First-principles data

According to PBE, GaAlBAs3 [P3m1] has a density of 4.516 g/cm³, a mean distance to the nearest neighbour of 2.290 Å, a lattice constant a of 3.829 Å, a lattice constant c of 19.24 Å and a mean distance from the As site to its first shell of neighbours of 2.355 Å.
According to PBE, SrAl2HfO6 [#155] has a density of 6.553 g/cm³, a mean distance to the nearest neighbour of 1.977 Å, a lattice constant a of 5.317 Å, a lattice constant c of 12.92 Å and a mean distance from the Sr site to its 12 nearest neighbours of 2.684 Å.
According to PBE, ordered W0.5Mo0.5N [#187] has a density of 12.55 g/cm³, a mean distance to the nearest neighbour of 2.164 Å, a lattice constant a of 2.859 Å and a lattice constant c of 23.01 Å.
At the r2SCAN level, osmium trioxide (OsO3) [#221] shows a density of 7.519 g/cm³ and a lattice constant a of 3.747 Å.